Calculated properties

Task: estimate the the study of a defect (r2SCAN+rVV10, against HSE06's band edges) result for interstitial Mg in In4AsP3 (P-43m).
Answer: defect formation energy for a midgap Fermi level, minimized over the allowed atomic chemical potentials 0.86 eV and formation energy of the interstitial with the Fermi level at midgap, referenced to the pure element -0.03 eV

Task: estimate the r2SCAN+rVV10 result for NiAsS3 (C2/m).
Answer: atomic volume 19 Å^3/atom

Task: estimate the DFT-PBEsol result for a neutral vacant O site in hexagonal perovskite Ba3MgIr2O9.
Answer: net magnetic moment of the vacancy supercell relative to the pristine supercell 0.00 μB

Q: What does the study of a defect in HSE06 (with r2SCAN+rVV10's lattice and size correction) give for interstitial C in MgCd2Te3 (#9)?
A: The E_C − E_D (HSE06) is 1.50 eV, the defect acceptor ionization energy E_A − E_V calculated with HSE06 is 1.88 eV and the HSE06-calculated depth ΔE of the deepest defect level from the closer of E_c and E_v is 0.65 eV.

Q: What does DFT-HSE06 give for Ga3VO7 (#160)?
A: The atomic volume is 12 Å^3/atom.

Task: estimate the DFT-r2SCAN result for TbAu6Zn6 (#71).
Answer: atomic volume 17 Å^3/atom

Task: estimate the HSE06 with spin-orbit coupling where it matters, over all directions result for LuInO3 (#185).
Answer: electron effective mass 0.37 mₑ

Task: estimate the r2SCAN+rVV10, against HSE06's band edges result for Si on As's site in CuAu-I ordered InGaAs2 (P-4m2).
Answer: defect acceptor level above the valence band edge 0.07 eV and ionisation energy of the defect's deepest level with respect to the closer band edge 0.07 eV

Task: estimate the r2SCAN, harmonic result for MgTi4N5 (Immm) (element: N).
Answer: lowest Γ-point optical phonon frequency (r2SCAN, negative if imaginary) 157 1/cm, maximum Γ-point phonon frequency ω_max (r²SCAN, no non-analytic term correction) 619 1/cm, r2SCAN minimum phonon frequency ω_min over cell-doubling modes (< 0 if imaginary) 63 1/cm, frequency of the most unstable phonon mode from r2SCAN (negative, or 0 if all modes are stable) 0 1/cm, highest frequency in the r²SCAN phonon dispersion 668 1/cm and mean vibrational frequency from the r²SCAN functional 404 1/cm

Q: What does DFT-r2SCAN give for Co3Pd4 (#12)?
A: The G is 63 GPa and the elastic modulus is 169 GPa.

Q: What does TASK give for Ag2BeSiS4 (I-4)?
A: The computed energy band gap is 3.6 eV.

Task: estimate the DFT (LDA) result for BaZrN2 (#129).
Answer: net spin moment 0.0 Bohr magnetons per atom